Ca3YMg2C6P4 [P3m1], spin-orbit: if heavy
functional: DFT (r2SCAN)
r2SCAN resistivity of a square wire of width 8 nm at 300 K, including any spin-orbit correction: 28.1 μΩ cm
weight resistivity due to phonon scattering (T = 300 K): 42.9 μΩ cm g/cm³

Sc2AlSi2 [Immm], spin-orbit: if heavy
functional: DFT (r2SCAN)
r2SCAN resistivity of a square wire of width 8 nm at 300 K, including any spin-orbit correction: 19.5 μΩ cm

Ga3Al4 [R-3m], spin-orbit: if heavy
functional: DFT (r2SCAN)
r2SCAN resistivity of a square wire of width 8 nm at 300 K, including any spin-orbit correction: 12.6 μΩ cm

ScAlB4 [P6/mmm], spin-orbit: if heavy
functional: DFT (r2SCAN)
r2SCAN resistivity of a square wire of width 8 nm at 300 K, including any spin-orbit correction: 13.8 μΩ cm

BaMo2O6 [Fm-3m], spin-orbit: if heavy
functional: DFT (r2SCAN)
r2SCAN resistivity of a square wire of width 8 nm at 300 K, including any spin-orbit correction: 19.1 μΩ cm

Nb2RhB2 [P4/mnc], spin-orbit: if heavy
functional: DFT (r2SCAN)
r2SCAN resistivity of a square wire of width 8 nm at 300 K, including any spin-orbit correction: 136.7 μΩ cm

LiCa2Pd3 [R-3m], spin-orbit: if heavy
functional: DFT (r2SCAN)
r2SCAN resistivity of a square wire of width 8 nm at 300 K, including any spin-orbit correction: 25.5 μΩ cm

NbSiB [Cmcm], spin-orbit: if heavy
functional: DFT (r2SCAN)
r2SCAN resistivity of a square wire of width 8 nm at 300 K, including any spin-orbit correction: 25.0 μΩ cm

NiCo2Se4 [Fd-3m], spin-orbit: if heavy
functional: DFT (r2SCAN)
r2SCAN resistivity of a square wire of width 8 nm at 300 K, including any spin-orbit correction: 69.3 μΩ cm

Ca4Sc3N5 [R-3m], spin-orbit: if heavy
functional: DFT (r2SCAN)
r2SCAN resistivity of a square wire of width 8 nm at 300 K, including any spin-orbit correction: 24.9 μΩ cm

NiCuAl3Ge [R3m], spin-orbit: if heavy
functional: DFT (r2SCAN)
r2SCAN resistivity of a square wire of width 8 nm at 300 K, including any spin-orbit correction: 17.5 μΩ cm

ScZrPd6 [I4mm]
functional: DFT (r2SCAN)
r2SCAN resistivity of a square wire of width 8 nm at 300 K, including any spin-orbit correction: 19.7 μΩ cm
Drude relaxation time at 300 K: 25.5 fs
phonon contribution to the resistivity at 77 K from Ziman's formula with the r2SCAN functional and any spin-orbit coupling (SOC) correction: 2.54 μΩ cm
plasma energy ħω_p (r2SCAN): 3.45 eV
phonon-limited TCR at 300 K (r2SCAN, including any SOC correction): 0.360 % per K
resistivity anisotropy ρ_max/ρ_min (r2SCAN, with any spin-orbit correction): 2.79

Na2Ca2N [P-3m1], spin-orbit: if heavy
functional: DFT (r2SCAN)
r2SCAN resistivity of a square wire of width 8 nm at 300 K, including any spin-orbit correction: 14.8 μΩ cm

Co4AlSi6P [P-43m], spin-orbit: if heavy
functional: DFT (r2SCAN)
r2SCAN resistivity of a square wire of width 8 nm at 300 K, including any spin-orbit correction: 25.3 μΩ cm

ScGa2Al [P4/mmm], spin-orbit: if heavy
functional: DFT (r2SCAN)
r2SCAN resistivity of a square wire of width 8 nm at 300 K, including any spin-orbit correction: 26.5 μΩ cm

Zr3N2 [R-3m], spin-orbit: if heavy
functional: DFT (r2SCAN)
r2SCAN resistivity of a square wire of width 8 nm at 300 K, including any spin-orbit correction: 56.0 μΩ cm

Ti3N [R-3c], spin-orbit: if heavy
functional: DFT (r2SCAN)
r2SCAN resistivity of a square wire of width 8 nm at 300 K, including any spin-orbit correction: 62.5 μΩ cm

divanadium carbide [P-3m1]
functional: DFT (r2SCAN)
r2SCAN resistivity of a square wire of width 8 nm at 300 K, including any spin-orbit correction: 47.6 μΩ cm
τ_Drude (300 K, r2SCAN, SOC-corrected where applicable): 26.9 fs
phonon contribution to the resistivity at 77 K from Ziman's formula with the r2SCAN functional and any spin-orbit coupling (SOC) correction: 1.88 μΩ cm
plasma frequency ω_p (r²SCAN, with any spin-orbit correction): 2.75 eV
phonon-limited temperature coefficient of resistivity α (300 K): 0.439 % per K
resistivity anisotropy ρ_max/ρ_min (r2SCAN, with any spin-orbit correction): 1.21

Zr3Be2Ge2 [Immm], spin-orbit: if heavy
functional: DFT (r2SCAN)
r2SCAN resistivity of a square wire of width 8 nm at 300 K, including any spin-orbit correction: 24.4 μΩ cm

Sc3Ga4O10 [R-3m], spin-orbit: if heavy
functional: DFT (r2SCAN)
r2SCAN resistivity of a square wire of width 8 nm at 300 K, including any spin-orbit correction: 79.8 μΩ cm

Ba3Pd2Cu2 [R-3m], spin-orbit: if heavy
functional: DFT (r2SCAN)
r2SCAN resistivity of a square wire of width 8 nm at 300 K, including any spin-orbit correction: 37.6 μΩ cm

Li4Zn3Al [P-4m2]
functional: DFT (r2SCAN)
r2SCAN resistivity of a square wire of width 8 nm at 300 K, including any spin-orbit correction: 18.7 μΩ cm
τ_Drude (300 K, r2SCAN, SOC-corrected where applicable): 12.2 fs
phonon contribution to the resistivity at 77 K from Ziman's formula with the r2SCAN functional and any spin-orbit coupling (SOC) correction: 1.06 μΩ cm
plasma frequency ω_p (r²SCAN, with any spin-orbit correction): 6.97 eV
phonon-limited TCR at 300 K (r2SCAN, including any SOC correction): 0.388 % per K
resistivity anisotropy ρ_max/ρ_min (r2SCAN, with any spin-orbit correction): 1.27

Y2ScC2 [P-3m1], spin-orbit: if heavy
functional: DFT (r2SCAN)
r2SCAN resistivity of a square wire of width 8 nm at 300 K, including any spin-orbit correction: 44.9 μΩ cm

Sc2SiBSe [P-6m2], spin-orbit: if heavy
functional: DFT (r2SCAN)
r2SCAN resistivity of a square wire of width 8 nm at 300 K, including any spin-orbit correction: 18.2 μΩ cm